DFT results

Compound & System & Functional & Remark & E(-2/-3) − E$_V$, with E$_V$ of InP [eV] & (-2/-3) charge transition level below the CBM of InP [eV] & Thermodynamic transition level ε(-2/-3) relative to the valence band maximum of amorphous Al$_2$O$_3$ [eV] & (-2/-3) charge transition level below the CBM of amorphous Al$_2$O$_3$ [eV] \\
\hline
vacant In site near the interface of Al$_2$O$_3$ with In-terminated InP(001) & 9.4 Å into the InP from interface 2, the lower cation-terminated (001) face of InP against Al2O3, at a site bonded to 4 P & DFT-HSE06 & one site in one model; a metastable level; this method missed its lab check & 1.01 & 0.31 & 2.23 & 3.21 \\